Simulation summary

Calculations on the gas-phase reaction Pt(CH$_3$)$_2$(CO)$_2$ + HI → Pt(CH$_3$)I(CO)$_2$ + CH$_4$ with ωB97X-D3(BJ) yield a r(Pt–I) for the bond formed in the first product of 2.59 Å, a Mayer bond order of the first product's new platinum–iodine bond of 0.80, a Hirshfeld charge of Pt in the first product of 0.26 e, a new H–C bond length in the second product of 1.10 Å and a H-C Mayer BO (bond formed, product 2) of 1.00.